First-principles data

| Crystal | Case | Theory | Remark | Result |
|---|---|---|---|---|
| bare TiN(100) surface | reaction C4H10N* → C4H9N + H* at a full inhibitor layer of butylamine (bound by BuNH2 → C4H10N* + ½ H2; 5.6 per nm²), slab cell with a surface area of 1.78 nm² | RPBE//r²SCAN+rVV10 | r2SCAN+rVV10 missed its lab check on layers' densities and losses | activation energy barrier 1.19 eV; reaction energy before product desorption 1.07 eV; reaction energy to the separated products 0.79 eV; reaction energy for desorption of the gaseous product -0.28 eV |
| a-HfO2 with an OH site density of 6.7 sites/nm² | reaction O-H* + HfCp(OMe)3 → O-Hf(C5H5)(OMe)2* + MeOH (HfCp(OMe)3 = (cyclopentadienyl)trimethoxohafnium) at a full inhibitor layer of aniline (bound by aniline + OH* → C6H6N* + H2O; 4.2 per nm²), slab cell with a surface area of 1.19 nm² | r²SCAN+rVV10 | not checked against measurements; a surface atom is drawn up, over an unknown barrier; an unconfirmed saddle; one patch of a glass that a learned potential made | apparent barrier (transition state vs. separated reactants) 1.56 eV; activation energy from the adsorbed state 2.29 eV; change in transition-state energy due to the inhibitor (inhibited − uninhibited, most favorable site on each) 3.56 eV |
| Cu2O(100) with 5.6 bridging OH per nm² (a model of copper's native oxide), carrying the product of O-H* + MoO2Br2 → O-MoO2Br* + HBr | reaction MoO2Br* + H2 → MoHO2* + HBr, 1.43 nm² cell, gas at 10 Pa | transition-state theory on HSE06-D3(BJ)//r²SCAN+rVV10 | not checked against measurements | kB T² d ln k/dT for the reaction from the adsorbed state at 250 °C 1.43 eV; log10[k(250 °C)/s⁻¹] for the adsorbed precursor state reacting -3.7; common logarithm of the rate coefficient for the reverse process (per second) at 250 °C 8.4; activation energy from the local Arrhenius slope for gaseous product desorption at 250 °C 0.31 eV; log10 of the desorption rate constant of the gaseous product in s⁻¹ at 250 °C 11.6; lg of the reactive collision probability at the surface at 250 °C -16.3 |
| amorphous Al2O3 with 7.2 F per nm² | reaction F* + HfCl4 → Cl* + HfFCl3, 1.11 nm² cell, gas at 10 Pa | transition-state theory on optB88-vdW//r²SCAN+rVV10 | r2SCAN+rVV10 missed its lab check on sticking probabilities; a higher saddle may lie on the way; a lower path may exist; includes a rearrangement of the surface; one patch of a glass that a learned potential made; other bonds change too; the saddle may be that of another motion; the slab has a lower form | log10[k(250 °C)/s⁻¹] for the adsorbed precursor state reacting 6.7; log10(r_fwd / s⁻¹) per site at 250 °C, reverse reaction neglected 4.1 |
| bare cobalt(0001) | reaction [C4H10O3P]* + HfCl4 → Cl* + [C4H10O3P]HfCl3* at a full inhibitor layer of butylphosphonic acid (bound by BuPO3H2 → PC4H10O3* + ½ H2; 5.4 per nm²), less one molecule per cell,, lateral cell area 1.47 nm², under 10 Pa of gas | transition-state theory on r²SCAN+rVV10 | not checked against measurements; from a constrained structure, not a true saddle; the top may be a constrained point on the way into the layer; with estimated vibrations | kB T² d ln k/dT for the reaction from the adsorbed state at 250 °C 0.54 eV; log10 of the forward prefactor in s⁻¹ at 250 °C, with the adsorbed state as the initial state 12.1; log10[k(250 °C)/s⁻¹] for the adsorbed precursor state reacting 6.9; common logarithm of the rate coefficient for the reverse process (per second) at 250 °C -1.8; log10(r_fwd / s⁻¹) per site at 250 °C, reverse reaction neglected -2.2 |
| Si0.5Ge0.5(100)-(2×1), with one Cl on each dimer atom versus amorphous SiO2 with 4.1 OH per nm² | initial uptake of SiH3Cl with no inhibitor, precursor at 10 Pa | transition-state theory on rev-vdW-DF2//r²SCAN+rVV10 (no better than guessing on published processes) | this method missed its lab check on sticking probabilities; first steps on ideal surfaces, not a film's selectivity; one patch of a glass that a learned potential made; the limits are for a further step that takes 1 s or no time; the slab has a lower form; this approach missed its lab check on selectivity; uptake on Cl-terminated SiGe may be too low | log10[r_uptake(Cl-terminated SiGe)/r_uptake(SiO2)] at 400 °C (lower bound) -17.1; log10[r_uptake(Cl-terminated SiGe)/r_uptake(SiO2)] at 500 °C (lower bound) -16.7; log10[r_uptake(Cl-terminated SiGe)/r_uptake(SiO2)] at 600 °C (lower bound) -16.3; log10 uptake rate ratio (Cl-terminated SiGe over SiO2, 400 °C, upper bound) -4.6; log10 uptake rate ratio (Cl-terminated SiGe over SiO2, 500 °C, upper bound) -4.0; log10 uptake rate ratio (Cl-terminated SiGe over SiO2, 600 °C, upper bound) -3.5 |
| amorphous TiO2 with 4.1 OH per nm² | reaction O-H* + Si(nPr)(OMe)3 → O-Si(nPr)(OMe)2* + MeOH (Si(nPr)(OMe)3 = trimethoxy(propyl)silane), 1.46 nm² cell, gas at 10 Pa | transition-state theory on ωB97M-V//r²SCAN+rVV10 | r2SCAN+rVV10 missed its lab check on sticking probabilities; one patch of a glass that a learned potential made; the saddle covers only part of the step; the saddle may be that of another motion | common logarithm of the net per-site reaction rate in s⁻¹ at 150 °C, competition from other reactions ignored 4.2; common logarithm of the net per-site reaction rate in s⁻¹ at 250 °C, competition from other reactions ignored 3.5; common logarithm of the net per-site reaction rate in s⁻¹ at 350 °C, competition from other reactions ignored 2.4; common logarithm of the net per-site reaction rate in s⁻¹ at 450 °C, competition from other reactions ignored 1.5 |
| bare Cu(111) | reaction Ru(dmpd)2 → C14H21Ru* + H* (by C-H scission; Ru(dmpd)2 = bis(2,4-dimethylpentadienyl)ruthenium) at a full inhibitor layer of butanethiol (bound by BuSH → C4H9S* + ½ H2; 6.1 per nm²), less one molecule per cell,, 1.48 nm² cell, gas at 10 Pa | transition-state theory on optB88-vdW//r²SCAN+rVV10 | not checked against measurements; a higher saddle may lie on the way; a surface atom is drawn up, over an unknown barrier; an unconfirmed saddle; with estimated vibrations | kB T² d ln k/dT for the reaction from the adsorbed state at 250 °C 3.36 eV; log10[k(250 °C)/s⁻¹] for the adsorbed precursor state reacting -18.0; lg of the reactive collision probability at the surface at 250 °C -30.1 |
| GaN(0001) with a mixed 3:1 OH:H2O termination, one group on every top Ga atom | reaction O-H* + HfCl4 → O-HfCl3* + HCl, lateral cell area 1.05 nm², under 10 Pa of gas | transition-state theory on HSE06-D3(BJ)//r²SCAN+rVV10 | r2SCAN+rVV10 missed its lab check on sticking probabilities; a lower path may exist; includes a surface proton's move; other bonds change too; the polar slab has an unscreened field; the slab has a lower form | common logarithm of the net per-site reaction rate in s⁻¹ at 150 °C, competition from other reactions ignored 4.2; common logarithm of the net per-site reaction rate in s⁻¹ at 250 °C, competition from other reactions ignored 4.1; common logarithm of the net per-site reaction rate in s⁻¹ at 350 °C, competition from other reactions ignored 4.1; common logarithm of the net per-site reaction rate in s⁻¹ at 450 °C, competition from other reactions ignored 4.0 |
| bare ruthenium(0001) | reaction [C6H17N2Si]* + Ru(acac)2(CO)2 → [C6H17N2Si]Ru(acac)2(CO)* + CO (Ru(acac)2(CO)2 = bis(acetylacetonato)dicarbonylruthenium) at a full inhibitor layer of bis(dimethylamino)dimethylsilane (bound by SiMe2(NMe2)2 → SiC6H17N2* + ½ H2; 1.9 per nm²), slab cell with a surface area of 1.57 nm² | optB88-vdW//r²SCAN+rVV10 | not checked against measurements; from a constrained structure, not a true saddle | apparent barrier (transition state vs. separated reactants) 1.12 eV; activation energy from the adsorbed state 2.09 eV |
| non-crystalline Si3N4 with 4.3 surface NH2 and 4.3 surface NH per square nanometer | bis(ethylcyclopentadienyl)ruthenium adsorbed on a full inhibitor layer of phenol (bound by phenol → C6H5O* + H*; 1.7 per nm²), slab cell with a surface area of 1.16 nm² | transition-state theory on ωB97M-V//r²SCAN+rVV10 | not checked against measurements; one patch of a glass that a learned potential made; the slab has a lower form; with estimated vibrations | Arrhenius activation energy of molecular desorption at 250 °C 1.09 eV; log10 k_des (k_des in s⁻¹) for desorption of the intact molecule at 150 °C 5.2; log10 k_des (k_des in s⁻¹) for desorption of the intact molecule at 250 °C 7.7; log10 k_des (k_des in s⁻¹) for desorption of the intact molecule at 350 °C 9.4 |
| bare tungsten(110) | reaction Zr(NMe2)4 → C8H23N4Zr* + H* (by C-H scission; Zr(NMe2)4 = tetrakis(dimethylamido)zirconium) at a full inhibitor layer of butanethiol (bound by BuSH → C4H9S* + ½ H2; 6.1 per nm²), lateral cell area 1.48 nm², under 10 Pa of gas | transition-state theory on optB88-vdW//r²SCAN+rVV10 | not checked against measurements; from a constrained structure, not a true saddle; the final products' energy is unknown; with estimated vibrations | common logarithm of the net per-site reaction rate in s⁻¹ at 150 °C, competition from other reactions ignored -84.9; common logarithm of the net per-site reaction rate in s⁻¹ at 250 °C, competition from other reactions ignored -70.1; common logarithm of the net per-site reaction rate in s⁻¹ at 350 °C, competition from other reactions ignored -59.9 |
| disordered RuO2 layer on Ru(0001), with 3.8 OH per nm² (a model of ruthenium's native oxide) | reaction MoO2Br2 → MoO2Br* + Br*, 1.57 nm² cell | optB88-vdW//r²SCAN+rVV10 | r2SCAN+rVV10 missed its lab check on barriers; includes a change of the surface's moments; its electronic state is in doubt; one patch of a glass that a learned potential made; the adsorbed molecule has a nearly broken bond; the saddle may be that of another motion | activation energy from the adsorbed state 1.06 eV |
| amorphous WO3 surface bearing 4.1 OH groups per square nanometer, a model of the native oxide on W metal | reaction Mo(cht)(CO)3 → C10H7MoO3* + H* (by C-H scission; Mo(cht)(CO)3 = tricarbonyl(cycloheptatriene)molybdenum), slab cell with a surface area of 1.46 nm² | rev-vdW-DF2//r²SCAN+rVV10 | not checked against measurements; one patch of a glass that a learned potential made | energy change of reaction from isolated reactants to adsorbed products 0.34 eV |
| bare C54-TiSi2(001) | reaction [C2H3O2]* + Hf(NMe2)4 → NMe2* + [C2H3O2]Hf(NMe2)3* (Hf(NMe2)4 = tetrakis(dimethylamido)hafnium) at a full inhibitor layer of acetic acid (bound by AcOH → C2H3O2* + H*; 3.2 per nm²), less one molecule per cell,, 1.57 nm² cell | r²SCAN+rVV10 | not checked against measurements; an unconfirmed saddle; the slab has a lower form | activation energy from the adsorbed state 2.02 eV |
| bare cubic TaN(100), distorted | reaction Ru(dmbd)(CO)3 → Ru(dmbd)(CO)2* + CO* (Ru(dmbd)(CO)3 = tricarbonyl(2,3-dimethylbutadiene)ruthenium), slab cell with a surface area of 1.54 nm² | r²SCAN+rVV10 | not checked against measurements; a structure isn't fully relaxed; its electronic state is in doubt; the ideal slab's distortion is peculiar to this cell | energy of the adsorbed products relative to the separated reactants, with surface annealing -2.95 eV |
| a-SiO2 with an OH site density of 4.1 sites/nm² | reaction Ru(tmm)(CO)3 → Ru(tmm)(CO)2* + CO (Ru(tmm)(CO)3 = tricarbonyl(trimethylenemethane)ruthenium) at a full inhibitor layer of (dimethylamino)dimethyl(octyl)silane (bound by SiMe2(nOct)(NMe2) + H* → SiC10H23* + C2H7N; 2.8 per nm²), lateral cell area 1.45 nm², under 10 Pa of gas | transition-state theory on r²SCAN+rVV10 | not checked against measurements; from a constrained structure, not a true saddle; one patch of a glass that a learned potential made; the final products' energy is unknown; the slab has a lower form; with estimated vibrations | common logarithm of the net per-site reaction rate in s⁻¹ at 150 °C, competition from other reactions ignored -43.2; common logarithm of the net per-site reaction rate in s⁻¹ at 250 °C, competition from other reactions ignored -35.3; common logarithm of the net per-site reaction rate in s⁻¹ at 350 °C, competition from other reactions ignored -29.9 |
| bare Mo(110) | MoO2Cl2 adsorbed on a full inhibitor layer of phenylphosphonic acid (bound by PhPO3H2 → PC6H6O3* + ½ H2; 2.0 per nm²), 1.54 nm² cell | transition-state theory on optB88-vdW//r²SCAN+rVV10 | not checked against measurements; with estimated vibrations | Arrhenius activation energy of molecular desorption at 400 °C 2.19 eV; log10 k_des (k_des in s⁻¹) for desorption of the intact molecule at 250 °C -3.0; log10 k_des (k_des in s⁻¹) for desorption of the intact molecule at 400 °C 1.7; log10 k_des (k_des in s⁻¹) for desorption of the intact molecule at 550 °C 4.7 |
| clean Ru(0001) compared with amorphous SiO2 with an OH density of 4.1 nm⁻² | initial uptake of bis(1-dimethylamino-2-propoxo)nickel with no inhibitor, under 10 Pa of precursor | transition-state theory on r²SCAN+rVV10 (no better than guessing on published processes) | this method missed its lab check on sticking probabilities; first steps on ideal surfaces, not a film's selectivity; one patch of a glass that a learned potential made; the slab has a lower form; this approach missed its lab check on selectivity; uptake on Ru(0001) may be too high | log10 of the uptake rate ratio of Ru(0001) to SiO2 at 150 °C 0.0; log10 of the uptake rate ratio of Ru(0001) to SiO2 at 250 °C 0.0; log10 of the uptake rate ratio of Ru(0001) to SiO2 at 350 °C 0.0 |
| Si0.5Ge0.5(100)-(2×1), with one H on each dimer atom | reaction Ru(dmbd)(CO)3 → Ru(dmbd)(CO)2* + CO (Ru(dmbd)(CO)3 = tricarbonyl(2,3-dimethylbutadiene)ruthenium), 1.22 nm² cell, gas at 10 Pa | transition-state theory on rev-vdW-DF2//r²SCAN+rVV10 | this method missed its lab check on sticking probabilities; one random arrangement of the alloy; with estimated vibrations | common logarithm of the net per-site reaction rate in s⁻¹ at 150 °C, competition from other reactions ignored -13.4; common logarithm of the net per-site reaction rate in s⁻¹ at 250 °C, competition from other reactions ignored -10.9; common logarithm of the net per-site reaction rate in s⁻¹ at 350 °C, competition from other reactions ignored -9.1; common logarithm of the net per-site reaction rate in s⁻¹ at 450 °C, competition from other reactions ignored -7.9 |
| Si(100)-(2×1):NH2,H (one pair per dimer, NH2 confined to one side of the dimer row) | reaction Ru(tmm)(CO)3 → Ru(tmm)(CO)2* + CO (Ru(tmm)(CO)3 = tricarbonyl(trimethylenemethane)ruthenium) at a full inhibitor layer of butanethiol (bound by BuSH + NH2* → C4H9S* + NH3; 3.4 per nm²), slab cell with a surface area of 1.18 nm² | optB88-vdW//r²SCAN+rVV10 | not checked against measurements; a higher saddle may lie on the way | apparent barrier (transition state vs. separated reactants) 1.62 eV; activation energy from the adsorbed state 2.23 eV; change in transition-state energy due to the inhibitor (inhibited − uninhibited, most favorable site on each) 0.63 eV |
| 4H-SiC(0001) surface with each outermost Si atom capped by a single H | reaction Mo(PhEt)2 → Mo(PhEt)* + PhEt (Mo(PhEt)2 = bis(ethylbenzene)molybdenum), slab cell with a surface area of 0.98 nm² | HSE06-D3(BJ)//r²SCAN+rVV10 | r2SCAN+rVV10 missed its lab check on barriers; a lower path may exist; crowded by its periodic images; on the hexagonally stacked one of this polytype's two terraces | activation energy from the adsorbed state 2.16 eV |
| bare NiAl(110) surface | reaction Ru(EtCp)2 → C14H17Ru* + H* (by C-H scission; Ru(EtCp)2 = bis(ethylcyclopentadienyl)ruthenium), lateral cell area 0.92 nm², under 10 Pa of gas | transition-state theory on r²SCAN+rVV10 | this method missed its lab check on sticking probabilities; crowded by its periodic images | kB T² d ln k/dT for the reaction from the adsorbed state at 250 °C 0.63 eV; log10 of the forward prefactor in s⁻¹ at 250 °C, with the adsorbed state as the initial state 12.7; log10[k(250 °C)/s⁻¹] for the adsorbed precursor state reacting 6.6; common logarithm of the rate coefficient for the reverse process (per second) at 250 °C 10.5; lg of the reactive collision probability at the surface at 250 °C -2.1 |
| hydroxylated hexagonal La2O3(0001), with 10.0 OH per nm² | reaction [C4H9S]* + HfCl4 → Cl* + [C4H9S]HfCl3 at a full inhibitor layer of butanethiol (bound by BuSH + OH* → C4H9S* + H2O; 5.8 per nm²), 1.20 nm² cell | HSE06-D3(BJ)//r²SCAN+rVV10 | not checked against measurements; other bonds change too; the slab has a lower form; the surface has many forms, and lower ones may exist | energy change of reaction from isolated reactants to adsorbed products 1.72 eV; overall energy change of reaction from isolated reactants to isolated products 0.14 eV |